Simulation summary

formula & space group & system & method & remark & result \\
\hline
CaTi$_2$O$_4$ & Cmcm & calcium–titanium anti-site defect pair, charge: 0 & r²SCAN+U & - & swap energy ΔE$_{swap}$ for two nearby atoms 1.89 eV \\
SnGeTe$_2$ & R3m & gallium dopant on a germanium site (Ga$_{\mathrm{Ge}}$), in the growth that favours it most & r²SCAN+rVV10 with HSE06 band edges & - & formation energy with the Fermi level at midgap 0.40 eV \\
FrCoP & C2/m & - & r²SCAN+rVV10 & - & geometric thickness of one layer (without vdW radii) 6.16 Å; stacking period per layer in the parent crystal 11.45 Å; shortest interatomic distance between layers 5.20 Å \\
Y2In & P63/mmc & (10-10) surface, ending in YIn over 2 Y & r2SCAN & - & local magnetic moment of the topmost Y atoms 0.02 Bohr magnetons \\
PrBO$_3$ & Pnma & praseodymium interstitial (Pr$_{\mathrm{i}}$), in the growth that favours it most & r²SCAN with HSE06 band edges & - & formation energy (charge -3, Fermi level at VBM) 24.66 eV \\
Ca$_7$Ge$_2$NbN$_9$ & P2$_1$/m & neutral niobium vacancy defect (Vac$_{\mathrm{Nb}}$), Nb-rich & r2SCAN & - & formation energy 8.15 eV \\
calcite-type MgCO$_3$ & - & magnesium vacancy defect (Vac$_{\mathrm{Mg}}$) & r²SCAN with HSE06 band edges & further charges may be stable & number of unpaired electrons per defect of charge 0 2; number of unpaired electrons per defect of charge -1 1; number of unpaired electrons per defect of charge -2 0.00 \\
Ca$_3$Al$_2$P$_4$ & C2/c & phosphorus vacancy defect (Vac$_{\mathrm{P}}$), site 8f at 0.16 0.09 0.94, in the growth that favours it most & r²SCAN with HSE06 band edges & - & formation energy with the Fermi level at midgap 1.38 eV \\